First-principles data

TiSiC2 (R3m, No. 160) by HSE06 → lowest zone-center optical phonon frequency (negative if imaginary) 79.63 cm-1
SnGeSi4 (I-4m2), +1.2% shear strain between [110] and [001] by r²SCAN → lowest zone-center optical phonon frequency (negative if imaginary) 85.39 cm-1
TlPF6 (R-3, No. 148) by PBEsol → lowest zone-center optical phonon frequency (negative if imaginary) 30.95 cm-1, mean electronic dielectric constant ε_∞ 2.283, mean long-wavelength refractive index 1.511
Mn2SrBa2O8 (R-3m, No. 166) by r²SCAN → lowest zone-center optical phonon frequency (negative if imaginary) -55.28 cm-1
MoW2GeC4 (P3m1, No. 156), (11-20)-plane biaxial strain: -0.5% by PET-OMat-S (machine-learned potential) → lowest zone-center optical phonon frequency (negative if imaginary) 40.46 cm-1
Fr2CsBiH2F4 (I4/mmm) by r²SCAN → lowest zone-center optical phonon frequency (negative if imaginary) -210.0 cm-1, mean electronic dielectric constant ε_∞ 2.912, mean long-wavelength refractive index 1.706, birefringence (n_e − n_o) 0.261
spinel Ga2ZnO4 (Fd-3m, No. 227) by GFN1-xTB (tight binding) → lowest zone-center optical phonon frequency (negative if imaginary) 69.85 cm-1
In2Ag2S3Se (C2, No. 5) by PBEsol → lowest zone-center optical phonon frequency (negative if imaginary) 27.60 cm-1
LiC2O2 (C2/m, No. 12), (010)-plane biaxial strain: +1% by HISS → lowest zone-center optical phonon frequency (negative if imaginary) 93.11 cm-1
Co3Si (P63/mmc, No. 194), uniaxially strained by -1.2% along [0001] by r²SCAN → lowest zone-center optical phonon frequency (negative if imaginary) 42.47 cm-1
MgScTa (P3m1) by PET-MAD-S 1.6 (machine-learned potential) → lowest zone-center optical phonon frequency (negative if imaginary) 98.45 cm-1
Sn3Ge2C (I-4m2) by HSE06 → lowest zone-center optical phonon frequency (negative if imaginary) 52.57 cm-1